rev-vdW-DF2 gives the band of the O-H stretch of hydrogen-bonded OH bonded to two Hf (the higher in wavenumber of 2 such; one mode per cell) at the reacting site after the step O-H* + HfCl4 → O-HfCl3* + HCl on hydroxylated (001) surface of monoclinic HfO₂ with 7.6 bridging OH groups per nm² (cell area 1.1 nm²) (remark: not checked against measurements; the product may have lower forms) a surface-normal component of the infrared intensity per cell of 3.6 km/mol.
PBEsol predicts that the band of the scissor of NH2 bonded to Si (6 modes per cell) at the reacting site after the step N-MoF5* + NH3 → N-MoF4(NH2)* + HF (earlier: MoF6 binds at N-H and loses F as HF; one surface proton had also moved) on β-Si₃N₄(0001) with surface densities of 6.0 nm⁻² for NH₂ and 6.0 nm⁻² for NH (cell area 1.5 nm²) (remark: not checked against measurements; the product may have lower forms) has a surface-normal component of the infrared intensity per cell of 110 km/mol.
r2SCAN+rVV10 predicts that the band of the Si-O stretch of O bonded to three Mg and Si (one mode per cell) at the reacting site after the step O-H* + SiMe3(NMe2) → O-SiMe3* + HNMe2 on hydroxylated MgO(111), with 13.1 bridging OH per nm² (cell area 0.9 nm²) (remark: not checked against measurements; the product may have lower forms) has a surface-normal component of the infrared intensity per cell of 140 km/mol.
PBEsol predicts that the band of the Si-C stretch of CH3 bonded to Si (mixed with the wag of SiH2 bonded to C and Si; one mode per cell) at the reacting site before the step SiH2CH3* → SiH* + CH4(g) (at two bonded surface atoms (Si-SiH2CH3 and Si-H)) on otherwise hydrogen-covered silicon (110) face (cell area 1.3 nm²) (remark: not checked against measurements) has a surface-normal component of the infrared intensity per cell of 13 km/mol.
r2SCAN+rVV10 predicts that the band of the C-H stretch of CH bonded to two C and Hf (8 modes per cell) at the reacting site after the step O-H* + Hf(MeCp)2Me(OMe) → O-Hf(MeCp)2(OMe)* + CH4 on hydroxylated α-cristobalite SiO₂(101) (single silanols, 4.9 OH/nm²) (cell area 1.6 nm²) (remark: not checked against measurements; the product may have lower forms) has a surface-normal component of the infrared intensity per cell of 5.6 km/mol.
rev-vdW-DF2 gives the band of the Zr-F stretch of F bonded to Zr (6 modes per cell) on fluorinated monoclinic ZrO2(-111), with 18.0 F per nm² (cell area 1.3 nm²) (remark: not checked against measurements) a surface-normal component of the infrared intensity per cell of 280 km/mol.
PBEsol gives the band of the skeletal bend at N bonded to two C and Hf (mixed with the skeletal bend at Hf bonded to Ge and three N; the 2nd highest in wavenumber of 3 such; one mode per cell) at the reacting site after the step Ge-H* + Hf(NEtMe)4 → Ge-Hf(NEtMe)3* + HNEtMe on H/Ge(100)-(2×1) at 1 ML coverage (one H on each dimerized Ge) (cell area 1.3 nm²) (remark: not checked against measurements; the product may have lower forms) a surface-normal component of the infrared intensity per cell of 0.9 km/mol.
PBEsol predicts that the band of the O-H stretch of OH bonded to two Al (the higher in wavenumber of 2 such; 2 modes per cell) at the reacting site before the step O-H* + MoOCl4 → O-MoOCl3* + HCl on hydroxylated α-Al2O3(0001), with 15.3 bridging OH per nm² (1.4 nm² cell) (remark: not checked against measurements; rough, from few k-points) has an IR band intensity per simulation cell (sum over both field directions parallel to the surface) of 9.0 km/mol.